Cu in place of one Ni atom 4.3 Å below the Al-terminated NiAl(100) surface | r2SCAN+rVV10 on rescaled rev-vdW-DF2 geometries (remark: the same calculation in rev-vdW-DF2 missed its lab check on pure metals; the clean slab may be magnetic) | Cu_Ni defect formation energy (μ_Cu from solid Cu, μ_Ni from ferromagnetic bulk Ni): 0.87 eV